Calculated properties

formula & case & theory & remark & C_Q(¹⁷O) [MHz] & asymmetry parameter of the nuclear quadrupole interaction \\
\hline
InGaZnO₄ (amorphous, low density, 4.75 g/cm³) & O atom (bonded to 1 In, 1 Ga and 1 Zn; 2.97 Å from the defect) at an O vacancy (charge +2; the missing O was bonded to 2 In and 1 Ga; nearest metals Ga at 1.7 Å, In at 2.5 Å, In at 2.7 Å, Zn at 3.1 Å and In at 3.4 Å) & r²SCAN & such values missed their lab check; a learned potential made the glass & 4.61 & 0.54 \\